## CoPd (space group P4/mmm), no spin
GGA-PBE results
mean atomic volume: 13 Å³/atom

## Ag<sub>2</sub>Cu<sub>2</sub>PCl (space group P4mm, tetragonal)
LDA results
density of electronic states g(E) within roughly 0.2 eV on either side of the Fermi level: 0.147 states/eV per atom

## wurtzite InN, +3% equibiaxial strain in (0001)
GGA-PBEsol results
elastic strain energy: 20.04 meV atom⁻¹
mean in-plane stress σ<sub>∥</sub> (positive = tensile): 6.776 GPa

## ordered GaTe<sub>0.25</sub>Se<sub>0.75</sub> (space group P3m1, trigonal)
PBE+D3(BJ) results
calculated band gap E<sub>g</sub>: 0.4 eV

## ScZr<sub>2</sub>C<sub>3</sub> (space group I4/mmm, tetragonal), +3% equibiaxial strain in (110)
LDA results
density of electronic states g(E) within roughly 0.2 eV on either side of the Fermi level: 0.337 states/eV per atom
elastic strain energy: 31.11 meV atom⁻¹
mean in-plane stress σ<sub>∥</sub> (positive = tensile): 13.01 GPa

## Bi<sub>2</sub>FeAlO<sub>6</sub> (space group P4/mmm, tetragonal)
PET-OMat-S (machine-learned potential) results
mean atomic volume: 11 Å³/atom

## ordered ZrS<sub>0.5</sub>Se<sub>1.5</sub> (space group P3m1, trigonal)
PBE+D3(BJ) results
calculated E<sub>g</sub> (direct): 0.882 eV

## HfSi<sub>2</sub>CGe<sub>2</sub> (space group Cm, monoclinic)
PET-OMAD-S (machine-learned potential) results
remark: without LO-TO splitting
maximum zone-center phonon frequency (no LO-TO splitting): 805 cm-1

## YSc<sub>4</sub>N<sub>5</sub> (space group R-3m, rhombohedral), -1.6% equibiaxial strain in (10-10)
PET-MAD-S 1.6 (machine-learned potential) results
elastic strain energy: 8.640 meV atom⁻¹
mean in-plane stress σ<sub>∥</sub> (positive = tensile): -7.504 GPa

## TiO<sub>2</sub> (space group Fm-3m, cubic), keeping the HfO<sub>2</sub> lattice
HSE results
calculated E<sub>g</sub> (direct): 2.948 eV
experimental value: unstrained TiO2 (anatase, I41/amd): smallest direct gap = 3.5 eV

## BaSnS2 (space group P21/c)
GGA-PBEsol results
minimum optical phonon frequency ω<sub>min</sub> at the Γ point (imaginary modes negative): 23.64 cm-1
average ε<sub>∞</sub>: 7.783
long-wavelength refractive index n<sub>∞</sub> averaged over polarisation directions: 2.790

## CsCl-type TlBr (space group Pm-3m)
GGA-PBEsol results
bulk modulus K: 27 GPa
experimental value: bulk modulus = 22.4 GPa (CsCl type, 300 K, adiabatic)